Simulation summary

## a-Al$_2$O$_3$-coated a-InGaZn$_4$O$_7$, Al atom (bonded to 4 O at 1.77 to 1.89 Å; 1.3 Å from the defect's centre; 2.1 Å into the amorphous Al2O3 from the interface) at an O vacancy with added 2 H (charge +2; 1.4 Å into the amorphous Al2O3 from the interface) in a stack
r2SCAN ΔSCF on HSE06 geometries results
remark: atoms' shifts narrowly missed their lab check; one small model of the interface; includes a wider rearrangement of the stack; the frozen core made Al's shifts 12% off in test molecules
core-level Al 2p binding-energy shift (relative to the same atom without the defect): 1.09 eV

## amorphous Al2O3 on amorphous SiO2, Al atom (bonded to 1 F at 1.74 Å, 3 O at 1.76 to 2.09 Å and 1 Si at 2.40 Å; bonded to the added F; 2.2 Å into the amorphous Al2O3 from the interface) at an O vacancy with added F (charge -1; 1.1 Å into the amorphous Al2O3 from the interface) in a stack
r2SCAN ΔSCF on HSE06 geometries results
remark: atoms' shifts narrowly missed their lab check; one small model of the interface; atoms move off their sites; the frozen core made Al's shifts 12% off in test molecules
core-level Al 2p binding-energy shift (relative to the same atom without the defect): -0.65 eV

## amorphous HfO2 on amorphous Al2O3, Al atom (bonded to 3 O at 1.81 to 1.86 Å and 1 Hf at 2.99 Å; 1.6 Å from the defect's centre; 0.2 Å into the amorphous HfO2 from the interface) at an O vacancy (charge -1; spin moment 1 μB; 1.7 Å into the amorphous HfO2 from the interface) in a stack
PBEsol ΔSCF on HSE06 geometries results
remark: atoms' shifts narrowly missed their lab check; one small model of the interface; the mean of any spin-split line; includes a wider rearrangement of the stack; the frozen core made Al's shifts 12% off in test molecules; the band offset between the layers probably has the wrong sign
core-level Al 2p binding-energy shift (relative to the mean line inside the amorphous Al2O3 without the defect): -1.16 eV

## beta-Ga2O3 (C2/m), Al on Ga's site next to interstitial Ga, charge +3, on the Ga site with 4 O at 1.84 to 1.87 Å, atom: Al with 6 O at 1.79 to 2.14 Å and 1 Ga at 2.49 Å, part of the defect
r2SCAN ΔSCF results
remark: such values missed their lab check, which had only other elements
core-level Al 2p binding-energy shift (relative to Al on Ga's site at charge 0): 1.09 eV
initial-state part of the Al 2p shift (relative to Al on Ga's site at charge 0): 1.14 eV
final-state (screening) part of the Al 2p shift (relative to Al on Ga's site at charge 0): -0.05 eV